DFT results

r2SCAN run on Mn2CoPt2Ni11 (Pmmm) finished: D(E) averaged from about 0.4 eV below to about 0.4 eV above EF = 0.896 states/eV per atom, spin polarization P close to the Fermi level = -61.53 %, maximum local spin moment = 3.737 μB
MVS run on ScIn₅N₆ (P3m1), point defect V_In (q = 0) (site 4 of 5), 36-atom host supercell finished: M_tot per cell = 3 μB, maximum local spin moment = 0.597 μB
TPSS run on MnCr3Ga2 (Amm2) finished: D(E) averaged from about 0.4 eV below to about 0.4 eV above EF = 0.756 states/eV per atom
r2SCAN run on aluminium telluride(010) surface (Cc), 19.0 Å thick layer finished: ionization potential (IP) = 5.30 eV
r²SCAN+SOC run on IrSn (P3̄m1), point defect Cd_Ir, substituted fraction x = 1/18 finished: D(E) averaged from about 0.4 eV below to about 0.4 eV above EF = 0.410 states/eV per atom
optB88-vdW run on Ni2CuIn (I4/mmm) finished: lowest optical-branch frequency at the BZ center (negative for an imaginary mode) = 134.5 cm^-1
HSE06 run on A15 Mo3Si (Pm-3n), Sb substituting for Si, 1 in 8 (remark: doubtful: it includes the strain energy of another functional's geometry) finished: substitutional energy = 1.88 eV
HSE06+D3(BJ) run on IrNiSe₄ (C2/m), sheet, thickness of 2 layers finished: computed Eg = 0.00 eV
HSE06 run on K₂HgTe₂ (Ibam) finished: lattice constant a = 7.402 Å, b = 14.26 Å, c = 7.455 Å
r2SCAN run on CdHg₂ZnTe₄ (R3m), point defect V_Te (q = 0) (next to 4 Hg), 32-atom supercell, elemental reference states finished: E_f = 1.68 eV
HSE06 run on Hg₂SSe (I4̄2d), point defect V_Hg (q = 0), 32-atom supercell, elemental reference states (remark: doubtful: it includes the strain energy of another functional's geometry) finished: E_f = 3.00 eV
HSE06 run on MgHgZn₄Te₆ (Cm), point defect Hgᵢ (q = 0), 36-atom host supercell finished: computed largest energy gap near the Fermi level = 1.328 eV, computed energy gap between occupied and unoccupied states = 1.328 eV
MS-B86bl run on Mg₄Sc₃Ag (P4/mmm), point defect Hf_Sc (14-fold site), substituted fraction x = 1/12 finished: D(E) averaged from about 0.4 eV below to about 0.4 eV above EF = 0.761 states/eV per atom
HSE06 run on Ba2Ca3Ag2 (C2/m), (110) surface, 4.2 Å film finished: computed Eg = 0.00 eV
vdW-DF2 run on MgIrRhAl (F4̄3m) finished: single-crystal elastic constant C44 = 77.47 GPa, Poisson's ratio νH in the Hill approximation = 0.275, longitudinal sound speed in the polycrystalline material = 5.145 km/s, polycrystalline shear wave velocity = 2.868 km/s, elastic-constant Debye temperature TD = 385.2 K
sX-LDA run on half-Heusler lithium magnesium nitride(110) surface, 5.3 Å thick layer (remark: doubtful: it includes the strain energy of another functional's geometry) finished: γ_surf = 1.71 J/m²